rev-vdW-DF2//r2SCAN+rVV10 predicts that tetrakis(dimethylamido)hafnium adsorbed on a full inhibitor layer of butylphosphonic acid (bound by BuPO3H2 + OH* → PC4H10O3* + H2O; 3.4 per nm²), less one molecule per cell, on a-MoO3 with 4.1 OH/nm² (Mo native oxide model) (supercell area of 1.46 nm²) (remark: not checked against measurements; its electronic state is in doubt; may be too low, as electrons probably enter the slab's coarsely sampled conduction band; one patch of a glass that a learned potential made; the reference layer relaxed to a lower form) has a molecular ΔE_ads (negative for binding) of -1.58 eV. HSE06-D3(BJ)//r2SCAN+rVV10 gives bis(cyclopentadienyl)nickel adsorbed on a full inhibitor layer of (dimethylamino)trimethylsilane (bound by SiMe3(NMe2) + H* → SiC3H9* + C2H7N; 2.8 per nm²) on amorphous SiO2 surface with an OH density of 4.1 nm⁻² (supercell area of 1.45 nm²) (remark: not checked against measurements; one patch of a glass that a learned potential made; the slab has a lower form) a molecular ΔE_ads (negative for binding) of -0.58 eV. HSE06-D3(BJ)//r2SCAN+rVV10 predicts that RuO4 adsorbed on OH-terminated monoclinic HfO2(-111) (2.3 terminal and 2.3 bridging OH nm⁻²) (supercell area of 1.31 nm²) (remark: not checked against measurements) has a molecular ΔE_ads (negative for binding) of -1.19 eV. r2SCAN+rVV10 gives H2 adsorbed on amorphous WO3 with 4.1 OH per nm² (a model of tungsten's native oxide), carrying the product of O-H* + Ru(acac)3 → O-Ru(acac)2* + Hacac (supercell area of 1.46 nm²) (remark: not checked against measurements; one patch of a glass that a learned potential made; the precursor's own reaction is doubtful) a molecular ΔE_ads (negative for binding) of -0.10 eV. r2SCAN+rVV10 gives H2 adsorbed on AlN(0001), with NH2 on three in four of the top Al atoms and NH3 on the rest, carrying the product of N-H* + Mo(NMe2)4 → N-Mo(NMe2)3* + HNMe2 (supercell area of 1.00 nm²) (remark: not checked against measurements; the polar slab has an unscreened field; the precursor's own reaction is doubtful; the reference surface relaxed to a lower form) a molecular ΔE_ads (negative for binding) of -0.09 eV. RPBE//r2SCAN+rVV10 gives (dimethylamino)trimethylsilane adsorbed on bare β-Mo2N(001) (1.44 nm² cell) (remark: not checked against measurements; its electronic state is in doubt; r2SCAN+rVV10's magnetism here may be an artefact; the slab has a lower form) a molecular ΔE_ads (negative for binding) of 0.52 eV. rev-vdW-DF2//r2SCAN+rVV10 predicts that bis(ethylcyclopentadienyl)ruthenium adsorbed on (111)-oriented TiN terminated by a full monolayer of fluorine instead of the next plane of nitrogen (supercell area of 0.93 nm²) (remark: not checked against measurements) has a molecular ΔE_ads (negative for binding) of -0.67 eV. rev-vdW-DF2//r2SCAN+rVV10 gives tris(acetylacetonato)ruthenium adsorbed on a full inhibitor layer of bis(dimethylamino)dimethylsilane (bound by SiMe2(NMe2)2 → SiC6H17N2* + ½ H2; 1.9 per nm²) on bare Ru(0001) (1.57 nm² cell) (remark: not checked against measurements) a molecular ΔE_ads (negative for binding) of -0.95 eV. rev-vdW-DF2//r2SCAN+rVV10 predicts that tetrakis(dimethylamido)hafnium adsorbed on bare tantalum(110) (supercell area of 1.23 nm²) (remark: this method missed its lab check on desorption) has a molecular ΔE_ads (negative for binding) of -2.86 eV. rev-vdW-DF2//r2SCAN+rVV10 gives RuO4 adsorbed on β-Si3N4(0001) with Cl and NH coverages of 6.0 and 6.0 nm⁻² (supercell area of 1.50 nm²) (remark: not checked against measurements) a molecular ΔE_ads (negative for binding) of -0.22 eV. optB88-vdW//r2SCAN+rVV10 gives tris(acetylacetonato)ruthenium adsorbed on bare tungsten(110) (supercell area of 1.48 nm²) (remark: not checked against measurements; crowded by its periodic images; the adsorbed molecule has a nearly broken bond) a molecular ΔE_ads (negative for binding) of -6.59 eV. optB88-vdW//r2SCAN+rVV10 gives bis(cyclopentadienyl)ruthenium adsorbed on disordered RuO2 layer on Ru(0001), with 3.8 OH per nm² (a model of ruthenium's native oxide) (1.57 nm² cell) (remark: not checked against measurements; its electronic state is in doubt; one patch of a glass that a learned potential made) a molecular ΔE_ads (negative for binding) of -1.12 eV. rev-vdW-DF2//r2SCAN+rVV10 gives HfCl4 adsorbed on Si(110) surface with each topmost Si atom capped by one hydrogen atom (supercell area of 1.25 nm²) (remark: not checked against measurements) a molecular ΔE_ads (negative for binding) of -0.36 eV. r2SCAN+rVV10 gives tricarbonyl(trimethylenemethane)ruthenium adsorbed on a full inhibitor layer of bis(dimethylamino)dimethylsilane (bound by SiMe2(NMe2)2 → SiC4H12N* + C2H6N*; 1.3 per nm²) on bare C54-TiSi2(001) (1.57 nm² cell) (remark: not checked against measurements; includes a rearrangement of the surface; the adsorbed molecule has taken so much charge that it has all but reacted; the slab has a lower form) a molecular ΔE_ads (negative for binding) of -1.65 eV. optB88-vdW//r2SCAN+rVV10 gives tetrakis(dimethylamido)hafnium adsorbed on a full inhibitor layer of ethanol (bound by EtOH → C2H5O* + ½ H2; 7.8 per nm²) on bare cubic-phase TaN(100) with a distortion (supercell area of 1.54 nm²) (remark: not checked against measurements; its electronic state is in doubt; the ideal slab's distortion is peculiar to this cell) a molecular ΔE_ads (negative for binding) of -0.78 eV. HSE06-D3(BJ)//r2SCAN+rVV10 gives MoCl5 adsorbed on OH-terminated wurtzite ZnO(0001) with a bridging hydroxyl density of 5.6 nm⁻² (supercell area of 1.08 nm²) (remark: not checked against measurements; includes a rearrangement of the surface; the polar slab has an unscreened field) a molecular ΔE_ads (negative for binding) of -5.26 eV.